Calculated properties

* Cu₃CdNi₄V₁₆O₄₈ [C2]: HSE06 (remark: the magnetic order is undecided) largest atomic moment 1.72 μB, magnetisation 0.13 T, lead of parallel spins over the best other order 0.0 meV per magnetic atom
* CsSb2S4 [P-1], neutral S vacancy, S-rich: r²SCAN+rVV10 formation energy 0.65 eV
* Rb₂NaCeF₆ [Fm3̄m]: r²SCAN+U (remark: the magnetic order is undecided) net magnetic moment 0.10 μB/atom
* YHf₂B₆ [P6/mmm]: PBEsol density 9.10 g/cm³, energy above competing phases -6 meV/atom, states at Fermi level 0.16 per eV per atom
* Bi₂TeS₂ [R3m]: r²SCAN+rVV10 volume 28.8 Å³/atom
* TbGeO₃Cl [C2/m], ion: H, by: interstitial, directions: 1: a search for hops corrected in HSE06 (with a learned potential, which alone relaxed some or all structures) migration barrier for interstitial H along the easiest path, by HSE06 0.662 eV
* In₂AsSe [P3̄m1], spin polarization neglected: r²SCAN+rVV10 calculated least direct gap 0.08 eV
* BiMgSe₂I [C2/m]: HSE06 calculated band gap 2.32 eV
* α-BiNbO₄, sodium atom occupying a bismuth lattice site (Na_Bi): the study of a defect (r²SCAN, against HSE06's band edges) defect's formation energy in mid-gap, under the growth that favours it 1.05 eV
* HfTi₄N₄ [I4/m], oxygen at an interstitial site (Oᵢ): r2SCAN change of the cell's net moment with one O atom added 0.00 μB
* Ga₈P₈TeSe₃₁ [P1]: HSE06 calculated band gap with spin-orbit coupling 2.01 eV
* BaTa₂O₆ (0001) surface [P3̄1m]: band alignment (HSE06, as a correction to r²SCAN) (remark: about 2.4 eV more on a face of like energy) limiting barrier from InP by HSE06 at the most stable face -0.16 eV
* Sr₂Zr₇O₁₆ [R3̄]: HSEsol calculated least direct gap 5.88 eV, calculated band gap with spin-orbit coupling 5.70 eV, density 5.74 g/cm³, energy above competing phases -8 meV/atom
* Sr₂Pt₆Al [C2/m]: r²SCAN+rVV10 elongation of the equilibrium shape 1.02, flatness of the equilibrium shape 1.219, share of the equilibrium shape on its main form of face 26 %, mean surface energy of the equilibrium shape 1.44 J/m², formation energy of a 5 nm particle -0.554 eV per atom, sphericity of the equilibrium shape 0.94
* wurtzite SiC, spin polarization neglected: r2SCAN density 3.22 g/cm³, cohesive energy 6.43 eV/atom; vs experimental value: SiC (2H wurtzite, P63mc): density = 3.2 g/cm³ (single crystal, X-ray density, X-ray diffraction); SiC (phase not stated): cohesive energy = 1190 kJ/mol
* TaWB₂ [Amm2]: r2SCAN shear modulus 216 GPa, Young's modulus 532 GPa